Calculated properties

compound, symmetry, theory, remark, highest zone-center phonon [cm⁻¹]
trigonal Ba2BrH3, "P-3m1, trigonal", DFT-r2SCAN, without LO-TO splitting, 900
tetragonal CoKO2, "P4/nmm, tetragonal", r²SCAN+U, without LO-TO splitting, 780
monoclinic tungsten trioxide, "P21/c, monoclinic", DFT-r2SCAN, without LO-TO splitting, 1072
monoclinic NdO9Ta3, "P21/m, monoclinic", DFT-r2SCAN, has imaginary modes; without LO-TO splitting, 961
tetragonal C10H6Cl6CoN2, "P-4b2, tetragonal", r²SCAN+rVV10, without LO-TO splitting, 3207
La3SiO2N3, Fmm2, DFT-r2SCAN, without LO-TO splitting, 850
tetragonal AgBaFSe, "P4/nmm, tetragonal", DFT-r2SCAN, without LO-TO splitting, 268
orthorhombic Al2MnO8Te, "Cmmm, orthorhombic", r²SCAN+U, without LO-TO splitting, 818
SrFeBP2O8(OH)2, C2/c, r²SCAN+U, without LO-TO splitting, 3206
monoclinic GaO4VZn, "C2/m, monoclinic", r²SCAN+U, without LO-TO splitting, 683
orthorhombic AgNa3O2, "Ibam, orthorhombic", DFT-r2SCAN, without LO-TO splitting, 484
monoclinic In2S3TeZn, "P2/m, monoclinic", r²SCAN+rVV10, without LO-TO splitting, 355
tetragonal bismuth copper oxytelluride, "P4/nmm, tetragonal", DFT-r2SCAN, without LO-TO splitting, 374
triclinic AuGd3O6, "P-1, triclinic", DFT-r2SCAN, without LO-TO splitting, 635
trigonal BiCaO6Ru, "P-31c, trigonal", DFT-r2SCAN, without LO-TO splitting, 656
monoclinic cesium neodymium tetraphosphate, "P21, monoclinic", DFT-r2SCAN, without LO-TO splitting, 1345
orthorhombic CdHg2S2Se, "Cmc21, orthorhombic", r²SCAN+rVV10, without LO-TO splitting, 285
monoclinic MnO4Ta, "C2/m, monoclinic", r²SCAN+U, without LO-TO splitting, 895
MnCo2Al3, P4/mmm, DFT-r2SCAN, without LO-TO splitting, 418
SrCa2CrF8, Pmmm, r²SCAN+U, has imaginary modes; without LO-TO splitting, 428
monoclinic Ba2CaCuF14Fe2, "C2/c, monoclinic", r²SCAN+U, without LO-TO splitting, 564
monoclinic MnO9S3, "Cc, monoclinic", r²SCAN+U, without LO-TO splitting, 1355
orthorhombic Ba2GaS5Sc, "Cmc21, orthorhombic", r²SCAN+rVV10, without LO-TO splitting, 395
Be2GeSiAs4, I-4, DFT-r2SCAN, without LO-TO splitting, 550